First-principles data

bare AlN(10-10) surface, surface Al atom (bonded to 3 N, and to F of the adsorbate; 0.2 Å below the adsorbate-free surface's top heavy atom; one of 2 alike) beside intact adsorbed SiF4, θ = 1.08 nm⁻² by r2SCAN+rVV10 (remark: at best metastable, as a reacted form is lower) -> minimum Al–N bond length 1.77 angstrom, distance from Al to its farthest bonded N neighbor 1.85 angstrom, Al–F bond length to the adsorbate 2.16 angstrom